First-principles data

* bare Ru(0001), surface Ru atom (bonded to 9 Ru, and to N of the adsorbate; 0.1 Å above the adsorbate-free surface's top heavy atom; one of 2 alike) beside intact adsorbed Ta(NMe2)5, coverage 0.99 per nm²: RPBE ΔSCF on r2SCAN+rVV10 geometries (remark: its lab check passed, but had no case like this; at best metastable, as a reacted form is lower) core-level Ru 3d5/2 binding energy (from the Fermi level, calibrated to one measured line) 279.79 eV, core-level Ru 3d5/2 binding-energy shift (relative to the substrate's own line) -0.20 eV